Simulation summary

YSc2Ga4 (space group Immm) | r2SCAN | Bader partial charge averaged over Y sites: 1.65 e | Bader partial charge averaged over Sc sites: 1.51 e | Bader partial charge averaged over Ga sites: -1.17 e
Sm3Pt7Sb4 (space group C2/m) | r2SCAN | Sm 5d orbital occupancy per atom: 2.2 | mean energy of the filled samarium 5d states measured from the Fermi level: -3.08 eV | Pt 5d orbital occupancy per atom: 9.0 | mean energy of the filled platinum 5d states measured from the Fermi level: -3.52 eV | Sb 5s orbital occupancy per atom: 1.6 | mean energy of the filled antimony 5s states measured from the Fermi level: -10.23 eV
hexagonal Mn3Zr2Si (space group P63/mmc) | r2SCAN (remark: metallic, and in good metals electrons carry most of the heat) | Pugh's ratio B/G: 1.03 | longitudinal sound velocity: 5.57 km s⁻¹ | S-wave velocity VS: 3.62 km s⁻¹ | average speed of sound: 3.97 km s⁻¹ | Debye characteristic temperature: 467 K | minimal lattice thermal conductivity (k_min): 1.1 W/m·K
orthorhombic Ga3CuZr4 (space group Pmm2) | r2SCAN | λ_dip (reflectance): 520 nm | reflectivity at the dip: 37 %
monoclinic IrCuRbCl6 (space group C2) | r2SCAN+rVV10 | depth of the opposite-spin VBM below the overall VBM: 0.11 eV | opposite-spin conduction band edge above the CBM: 2.05 eV
rhombohedral HgRb4As2 (space group R-3m) | r2SCAN+rVV10 | energy above hull (E_hull): 0.0 meV per atom | E_coh per atom: 1.99 eV per atom | calculated density: 3.95 g/cm3 | ΔEf with SOC: -0.547 eV per atom
hexagonal Ga3Sr (space group P63/mmc) | r2SCAN | maximum ρλ over the transport axes: 22.2 ×10⁻¹⁶ Ω m²
cubic IrMgLi2 (space group P-43m) | r2SCAN | shear modulus: 30.6 GPa | Young's modulus: 79.5 GPa | Poisson ratio: 0.30 | calculated density: 6.58 g/cm3 | B: 66.4 GPa | universal anisotropy index A^U: 3.0
monoclinic Ba3NI3 (space group C2/m) | r2SCAN+rVV10 | Bader partial charge averaged over Ba sites: 1.40 e | Bader partial charge averaged over N sites: -1.80 e | Bader partial charge averaged over I sites: -0.80 e
orthorhombic Cu8SiS6 | r2SCAN | energy above hull (E_hull): 48 meV per atom | E_coh per atom: 3.90 eV per atom | calculated density: 5.24 g/cm3 [experiment: density 5.2 g/cm³ (theoretical density from X-ray cell)]
trigonal RbGeVBr6 (space group P312) | r2SCAN+U+rVV10 | electron DOS effective mass: 4.4 m0 | electron effective density of states (Nc) at 300 K: 2.3e+20 per cm³ | ΔE to next CB (same spin): 1.43 eV | separation between the spin-up and spin-down conduction band minima: 1.53 eV | effective mass (holes): 3.7 m0 | effective hole mass for density of states calculations: 4.2 m0
orthorhombic Zn2RuZr (space group Pmmn) | r2SCAN | mean Zr Bader volume: 13.4 Å³ | mean Ru Bader volume: 20.1 Å³ | mean Zn Bader volume: 14.4 Å³